First-principles data

formula  case  functional  remark  Fermi-level-independent charge state within the band gap of Ge [e]
Ge dangling bond (backed by three O) with P in place of the Ge near the interface of GeO2 on Ge(001)  3.6 Å into the amorphous GeO2 from interface 2  TASK  one site in one model; shallow levels aren't counted  0.00
Ge dangling bond backed by two Ge and one O, with the dangling-bond Ge swapped for B, near the HfO2 interface on Ge(001)  0.3 Å into the Ge from interface 2, the lower (001) face of Ge against HfO2  HSE  one site in one model; shallow levels aren't counted  0.00